Q: What does HSE06 on r²SCAN geometries give for a Zn atom (bonded to 4 O; 3.56 Å from the defect) at interstitial H (charge +1; as a hydroxyl; nearest metals In at 2.6 Å, Zn at 2.6 Å, Ga at 2.7 Å, In at 2.8 Å and Zn at 2.8 Å) in InGaZnO4 (amorphous, low density, 5.24 g/cm³) (remark: such values missed their lab check; a learned potential made the glass)?
A: The C_Q (e²qQ/h) of ⁶⁷Zn is 27.1 MHz.